At the r2SCAN+rVV10 level, TeSO5 [P-1] shows a theoretical density of 4.26 g cm⁻³, an energy relative to competing phases of -18 meV per atom and an energy of cohesion of 4.10 eV atom⁻¹.
At the r2SCAN+rVV10 level, Li2CaHf2N4 [R-3m, No. 166] shows a theoretical density of 7.71 g cm⁻³, an energy relative to competing phases of 0 meV per atom and an energy of cohesion of 5.86 eV atom⁻¹.
According to r2SCAN, Ba8Nb7O24 [P3m1, No. 156] has a theoretical density of 6.27 g cm⁻³, an energy relative to competing phases of 32 meV per atom, an energy of cohesion of 6.46 eV atom⁻¹ and a density of states at the Fermi level of 0.13 per eV per atom.
At the r2SCAN level, Hf5Sn2N4 [P-6m2, No. 187] shows a theoretical density of 12.18 g cm⁻³, an energy relative to competing phases of 64 meV per atom, an energy of cohesion of 6.63 eV atom⁻¹ and a density of states at the Fermi level of 0.27 per eV per atom.